Calculated properties

1. α-cristobalite SiO2(101) slab terminated by 4.9 single Si–OH groups per nm² of surface, etch step (*O)3Si(CH3) + OH(g) → (*O)3Si(CH2•) + H2O(g) (OH• taking H), 1.63 nm² slab model: HSE06-D3(BJ)//r2SCAN+rVV10 (remark: not checked against measurements) energy change on adsorption of the intact reactant (negative if bound) -0.49 eV, ΔE_rxn with reactants and products at infinite separation -0.65 eV, ΔE_rxn from isolated reactants to adsorbed products (before desorption) -1.28 eV, desorption energy E_des of the volatile product 0.62 eV
2. Ge(100) (2×1) dimer surface, one OH and one H per dimer, OH on the same-side atom of successive dimers, reaction O-H* + SiCl4 → O-SiCl3* + HCl (first ligand exchange), lateral cell area of 1.28 nm²: r2SCAN+rVV10 (remark: not checked against measurements) energy of adsorption before reaction, with negative values for bound states -0.51 eV, energy of the separated products relative to the separated reactants -0.60 eV, energy of reaction from isolated reactants to adsorbed products, before any product desorbs -0.99 eV, desorption energy E_des (gaseous product) 0.39 eV
3. (100)-(2×1) Si0.5Ge0.5 with one Cl on each dimer atom, etch step (*Ge)(*Si)GeCl2 + Cl(g) → (*Ge)GeCl3 + *Si• (Cl• breaking the Ge-Si back bond, from the Ge side; once the site has reacted with 1 Cl2), at a site where one Ge atom starts bonded to Cl at 2.18, Cl at 2.27, Si at 2.44, Ge at 2.53 Å, 1.22 nm² cell: rev-vdW-DF2//r2SCAN+rVV10 (remark: not checked against measurements; includes the strain of a crowded layer; one random arrangement of the alloy; without the halogen atom's spin-orbit coupling) energy of adsorption before the reaction step (negative if bound) -0.54 eV
4. pristine monoclinic WO3(001), etch step *W + *OH + HBr(g) → *W-Br + H2O(g) (HBr turning OH into H2O; once the site has reacted with 1 HBr), A = 1.08 nm² per surface cell: RPBE//r2SCAN+rVV10 (remark: not checked against measurements) energy of adsorption before the reaction step (negative if bound) 0.18 eV, ΔE (separated reactants → separated products) 0.47 eV, energy of reaction from the isolated reactants to the adsorbed products, without desorption 0.17 eV